a mean-field microkinetic model on r2SCAN+rVV10//rev-vdW-DF2 (worse than guessing on published processes) run on thermal ALD of Ru on Ru(0001) from Ru(CH3)Cp(CO)2, then H2, doses: 10 Pa for 2 s then 100 Pa for 10 s, with 5 s purges (remark: this model missed its lab check; the model has no sink for the precursor's carbon, so any that stays limits growth; no growth of Ru, with solid C favoured; that may be false, as this functional puts deposition too far uphill) finished: net Ru growth per cycle (200 °C) = 0.00 atoms/nm², net Ru growth per cycle (300 °C) = 0.00 atoms/nm²